Task: estimate the r²SCAN with semicore states result for an O atom (bonded to 4 Zn at 1.95 to 2.04 Å) in amorphous oxide of Ga and Zn in the atomic ratio 1:5 (non-defective cell, melt-quench realization 2) (remark: such values missed their lab check; a learned potential made the glass).
Answer: quadrupole coupling C_Q of ¹⁷O 2.75 MHz

Task: estimate the PBEsol on r²SCAN+rVV10 geometries result for Ruddlesden-Popper Ba3Hf2O7 ((001) film at +2% biaxial strain, space group I4/mmm, the ideal Ruddlesden-Popper cell's axes a ≤ b) (remark: this method missed its lab check; functionals give different space groups).
Answer: optical permittivity along a 4.48, optical permittivity along b 4.48 and optical permittivity along c 4.58

Q: What does LAK on r²SCAN geometries give for an O atom (bonded to 2 In and 1 Ga; 3.98 Å from the defect) at an O vacancy holding two H (charge +2; as one H on metal and a hydroxyl; the missing O was bonded to 2 Ga and 1 Zn; nearest metals Ga at 2.0 Å, Zn at 2.1 Å, Ga at 2.5 Å, Ga at 3.1 Å and In at 3.4 Å) in am-InGaZnO₄ (remark: such values missed their lab check; a learned potential made the glass)?
A: The quadrupole coupling C_Q of ¹⁷O is 3.73 MHz.

Task: estimate the HSE06 ΔSCF on r²SCAN+rVV10 geometries result for a C atom (in a molecule with no bond to the surface; bonded to 3 H and C; 3.5 Å above the adsorbate-free surface's top heavy atom; one of 2 alike) of intact adsorbed (3-aminopropyl)triethoxysilane on amorphous SiO2 with 4.1 Si-CH3 per nm² (coverage 0.69 per nm²) (remark: not checked against measurements; one small patch, and a learned potential made the glass).
Answer: core-level C 1s binding-energy shift (relative to C bonded to 3 H and C in gaseous APTES) -0.07 eV

Task: estimate the RPBE//r²SCAN+rVV10 result for the reaction HBr(g) → Br(surface) + 1/2 H2(g) on Br adsorbed on clean Au(100), coverage 0.7 nm⁻² (A = 1.34 nm² per surface cell) (remark: r2SCAN+rVV10 missed its lab check).
Answer: mean reaction energy (from zero up to this coverage) -0.33 eV

Task: estimate the r²SCAN result for a Tc-on-Si substitution in 4H-carborundum (minimum-energy configuration at every charge state) (remark: not checked against measurements).
Answer: relaxation volume (charge -1, Fermi level at the valence band top) 6.8 Å³, relaxation volume (charge -1, Fermi level at the conduction band bottom) 6.4 Å³, slope of the formation energy with tensile biaxial strain in the (001) plane (charge -1, Fermi level at the valence band top) -147 meV/% and slope of the formation energy with tensile strain under uniaxial stress along [100] (charge -1, Fermi level at the valence band top) -59 meV/%

Task: estimate the PBE0-D3(BJ) result for the gas-phase reaction In(iPr-amd) + H2O → In(OH) + HiPr-amd (iPr-amd: N,N'-diisopropylacetamidinato).
Answer: magnitude of the transition state's imaginary frequency 67 cm-1, O-H distance in the transition state (breaking bond) 1.073 Å, In-N distance in the transition state (breaking bond) 3.138 Å, N-H distance in the transition state (forming bond) 1.477 Å and In-O distance in the transition state (forming bond) 2.350 Å

Task: estimate the PBEsol on HSE06 geometries result for a N vacancy in hexagonal gallium(III) nitride (charge 0, spin 1/2, about Cs symmetry, nucleus: N with 4 Ga at 1.94 to 1.95 Å, 3.82 Å from the atom with the most spin, mean of 2 alike).
Answer: isotropic ¹⁴N hyperfine coupling a 22.0 MHz, axial ¹⁴N hyperfine coupling b (A∥ = a + 2b) 1.44 MHz and net spin on the atom (in its Voronoi cell) 0.037 electrons

Q: What does HSE06 on r²SCAN geometries give for the I2 stacking fault on (0001) in a random wurtzite Zn0.917Cd0.083O alloy (local composition same as the bulk alloy (unsegregated)) (remark: the same calculation in r2SCAN missed its lab check)?
A: The fault energy is 82.7 mJ/m².

Task: estimate the r²SCAN+rVV10 result for Ru(0001)-supported Ru2 cluster (lowest-energy structure found, unreacted with the surface) (remark: this method missed its lab check).
Answer: binding energy per atom against isolated adatoms (positive if bound) 0.12 eV, energy to detach one atom as an isolated adatom 0.23 eV, energy per atom relative to the bulk metal 1.29 eV and binding energy per atom against free atoms (positive if bound) 5.38 eV

Q: What does PBEsol on r²SCAN geometries give for a Pd-on-Ni substitution in orthorhombic nickel monosilicide (Pnma, #62) (remark: not checked against measurements)?
A: The solution energy (against bulk Pd and bulk Ni) is 0.22 eV.

Task: estimate the PBEsol + transition-state theory with r²SCAN vibrations result for cubic Al₂Y (Fd-3m, #227) (Al excess of 0.2 at.%) (remark: the same calculation in r2SCAN missed its lab check on diffusion in compounds; a lower path may exist).
Answer: Arrhenius activation energy at 300 °C of the net-transport (not tracer) diffusivity of Y 1.44 eV, log10 of the net-transport (not tracer) diffusivity of Y in cm²/s at 100 °C -24.3, log10 of the net-transport (not tracer) diffusivity of Y in cm²/s at 300 °C -17.6 and log10 of the net-transport (not tracer) diffusivity of Y in cm²/s at 400 °C -15.7

Task: estimate the binary-encounter-Bethe (BEB) theory on Hartree-Fock orbitals with an ωB97M-V threshold result for gaseous [AlI3]2 (name: aluminium triiodide dimer) (remark: not checked against measurements).
Answer: total electron-impact ionization cross section at 10 eV 0.177 Å², total electron-impact ionization cross section at 12 eV 2.82 Å², total electron-impact ionization cross section at 15 eV 9.46 Å², total electron-impact ionization cross section at 20 eV 18.8 Å², total electron-impact ionization cross section at 30 eV 28.9 Å² and total electron-impact ionization cross section at 50 eV 34.4 Å²

Q: What does r²SCAN ΔSCF on r²SCAN+rVV10 geometries give for a Cl atom (in Cl2MoO2; bonded to Mo; one of 2 alike) of reacted MoO2Cl2 (turned into Cl3MoO2 (with Cl from the slab, on Si)) on Si(100)-(2×1):Cl with Cl–Si–Si–Cl dimers (adsorbate coverage of 0.85 per nm²) (remark: not checked against measurements; other products may be lower)?
A: The initial-state part of the Cl 2p3/2 shift (relative to Cl bonded to Mo in gaseous MoO2Cl2) is -0.50 eV.

Task: estimate the GGA-PBEsol result for the [1-10]-oriented step edge on the (110) face of cubic ruthenium monoaluminide (Pm-3m, #221) ((2 2 -1) vicinal, 6.0 Å terraces, step height 1 layer, no reconstruction, 2nd-lowest-energy edge termination (PBEsol, midpoint μ), min. CN = 7 at Ru, Al deficit 0.5 atoms/period vs bulk + terraces, reported site: Al with CN = 9 (r_cut = 3.09 Å)).
Answer: outward displacement from the bulk site (normal to the vicinal surface) 0.00 Å and mean change in its bond lengths from the bulk -0.8 %

Task: estimate the rev-vdW-DF2//r²SCAN+rVV10 result for the reaction [C5H7O2]* + HfCp2Cl2 → Cl* + [C5H7O2]Hf(C5H5)2Cl* (HfCp2Cl2 = dichlorobis(cyclopentadienyl)hafnium) at a full inhibitor layer of acetylacetone (enol) (bound by Hacac → C5H7O2* + ½ H2; 2.7 per nm²) on clean tungsten (110) surface (slab cell with a surface area of 1.48 nm²) (remark: not checked against measurements).
Answer: reaction energy (from the separated reactants to the adsorbed products) 0.17 eV

Task: estimate the r²SCAN+rVV10 result for the reaction B-O + HF → B-F + H-O of one molecule with one B-O bond in borosilicate glass (Si₃₀B₈O₇₂ model, Si:B = 15:4) (at one 1.38 Å bond picked for a low product, with the attacked B bonded to 3 O, and the leaving O to 2 B at an angle of 130° to the bond, with the molecule beside it, before it reacts) (remark: the glass is a bond-switching model).
Answer: distance from the attacked B to the leaving O 1.38 Å, distance from the attacked B to the molecule's F 2.54 Å, distance from the molecule's F to the transferred H 0.96 Å and distance from the leaving O to the transferred H 3.77 Å

Task: estimate the r²SCAN with HSE06 band edges result for a Fe-on-Ge substitution in zinc-blende Ge₀.₅Si₀.₅ (under the most favourable growth conditions for the dopant, Δμ_Fe = -0.84 eV and Δμ_Ge = 0 eV relative to the elemental phases) (remark: not checked against measurements).
Answer: formation energy with Fermi level at valence band top (charge 0) 3.21 eV, formation energy with Fermi level at valence band top (charge -1) 3.79 eV, formation energy with Fermi level at valence band top (charge -2) 4.77 eV and formation energy with Fermi level in mid gap 3.21 eV

Q: What does LAK on r²SCAN geometries give for hexagonal ZnO (P63mc) in which F substitutes for 1.39% of the O (dopant concentration 5.9×10²⁰ cm⁻³) (without spin-orbit coupling, periodic arrangement of neutral dopant atoms, undoped bulk r2SCAN cell dimensions) (remark: not checked against measurements)?
A: The Fermi level above the conduction band edge (undoped host with as many electrons in jellium) is 0.836 eV.

Q: What does B2GP-PLYP-D3(BJ)//ωB97X-D3(BJ) give for gaseous GeH(OMe)3 (name: trimethoxygermane) (remark: not checked against measurements)?
A: The vertical ionization energy is 10.20 eV and the adiabatic ionization energy is 9.53 eV.

Q: What does r²SCAN+rVV10 give for the reaction OH* + BuPO3H2 → O2P(OH)Bu* + H2O (BuPO3H2 = butylphosphonic acid) on native copper oxide modeled as Cu₂O(100) with 5.6 bridging OH nm⁻² (slab cell with a surface area of 1.43 nm²)?
A: The H-O distance at the transition state (a bond that the reaction forms) is 1.25 Å, the Cu-O distance at the transition state (a bond that the reaction forms) is 1.89 Å, the O-H distance at the transition state (a bond that the reaction breaks) is 1.17 Å, the Cu-O distance at the transition state (a bond that the reaction breaks, shorter of two) is 1.85 Å, the Cu-O distance at the transition state (a bond that the reaction breaks, longer of two) is 2.51 Å and the lower bound on the transition state's imaginary frequency is 210 cm-1.

Q: What does transition-state theory on rev-vdW-DF2//r²SCAN+rVV10 give for the reaction N-Zr(C5H5)(NMe2)2* + NH3 → N-Zr(C5H5)(NH2)(NMe2)* + HNMe2 (co-reactant's ligand exchange; following N-H* + ZrCp(NMe2)3 → N-Zr(C5H5)(NMe2)2* + HNMe2; the grafted Zr is bonded to one NH of the surface) on β-Si3N4(0001) with 6.0 NH2 and 6.0 NH per nm² (1.50 nm² cell) (remark: r2SCAN+rVV10 missed its lab check on barriers)?
A: The log10 of the rate constant of crossing the barrier in s⁻¹ (from the adsorbed state, 300 °C) is 8.2.

Task: estimate the one-shot HSE06 on r²SCAN+rVV10 orbitals and geometries result for a free-standing (110) film of 6 cation layers cut from tetragonal (P42/nmc) HfO2 (indexed on a 3.6 × 3.6 × 5.2 Å cell, with 1 HCl taken up on each face per 26 Å² cell) (remark: not checked against measurements; the film left that phase as it relaxed, and what it became depends on the search; the bare film was held to its symmetry).
Answer: energy change from the bare film (per HCl taken up, negative if favorable) -3.037 eV

Q: What does r²SCAN on r²SCAN+rVV10 geometries give for MoSe₂ (2H polytype, P63/mmc) containing 5.0×10²⁰ As atoms per cm³ on 1.56% of its Se lattice sites (non-SOC calculation, bulk layered phase, ordered array of charge-neutral dopants, undoped lattice constants from r2SCAN+rVV10) (remark: the same calculation in HSE06 missed its lab check)?
A: The optical effective mass along c (undoped host with as many holes in rigid bands) is 1.41 m_e and the optical effective mass perpendicular to c (undoped host with as many holes in rigid bands) is 0.870 m_e.

Q: What does TASK on r²SCAN geometries give for heavily doped InGaZnO₄ (R3m) in which 3.1×10²¹ tantalum atoms per cm³ replace 25% of the zinc atoms (Ga and Zn ordered into separate layers, periodic C1h impurity centers in the neutral charge state, lattice vectors from r2SCAN before doping, SOC off) (remark: not checked against measurements; another form is close in energy, and other methods may prefer it; one dopant per cell can't show mixed charge states; dopant states pin the Fermi level, so the carrier count is an estimate)?
A: The number of free electrons per dopant is 1.58.

Q: What does LDA give for silicon-doped HfO₂ in the polar Pca2_1 phase, Si on 6.25% of cation sites ((111) thin film, in-plane biaxial strain +2%, one Hf₃₀Si₂O₆₄ quasirandom supercell, homogeneous ferroelectric switching along the polar/spacer layer-exchange path) (remark: not checked against measurements; the polar phase is strongly distorted)?
A: The energy of the reversed state relative to the start, with the dopants left in place is -0.1 meV per formula unit and the spontaneous polarization (half the charge switched along c) is 35.7 μC/cm².

Task: estimate the transition-state theory on PBE0-D3(BJ) result for the gas-phase reaction ZrCp2Me2 + HF → ZrCpMe2F + CpH (remark: not checked against measurements; the barrier from the reactants' complex may be much higher).
Answer: log10 of the rate per molecule in s⁻¹ under 100 Pa of the co-reactant (200 °C) -3.8, log10 of the rate per molecule in s⁻¹ under 100 Pa of the co-reactant (300 °C) -2.5 and log10 of the rate per molecule in s⁻¹ under 100 Pa of the co-reactant (400 °C) -1.7

Q: What does ωB97M-V//ωB97X-D3(BJ) give for gaseous CHF2CFCH2F (remark: not checked against measurements)?
A: The adiabatic electron affinity (the anion is in loosely held pieces) is 2.66 eV.

Task: estimate the PBE0-D3(BJ)//ωB97X-D3(BJ) result for ion-pair production in the gas phase (e + Rh(CO)(N₂) → N₂⁺ + Rh(CO)⁻ + e) (remark: not checked against measurements).
Answer: thermochemical threshold energy at 0 K 15.43 eV

Task: estimate the r²SCAN+rVV10 result for Mo(NtBu)2(NMe2)2 adsorbed on hydroxylated anatase TiO2(001), with 4.7 terminal OH per nm² (coverage 0.39 per nm², intact) (remark: the real surface's reconstruction is left out).
Answer: shortest bond from adsorbate Mo to surface O 2.21 Å, shortest bond from adsorbate N to surface Ti 2.17 Å, largest change in Mo-N bond length on adsorption 0.156 Å and largest change in C-N bond length on adsorption 0.027 Å

Task: estimate the rev-vdW-DF2 result for BH₂ adsorbed on Cl-precovered Mo(110) with 5.3 Cl atoms per nm² (lateral cell area: 1.12 nm²) (remark: the layer rearranges into a higher form than its reference, and a lower one may exist).
Answer: net Bader charge on the adsorbate -0.63 e, work function change on adsorption 0.17 eV and highest harmonic wavenumber of the adsorbate 2503 cm-1

Q: What does GGA-PBEsol give for wurtzite Al0.75Sc0.25N with Ca on 2.08% of the cation sites and O on 2.08% of the anion sites (stress-free, one quasi-random Al35Sc12CaN47O cell, single domain) (remark: not checked against measurements)?
A: The piezoelectric constant e33 is 2.41 C/m², the piezoelectric constant e31 is -0.75 C/m², the piezoelectric constant e15 is -0.31 C/m² and the piezoelectric constant e31,f of a clamped film is -2.16 C/m².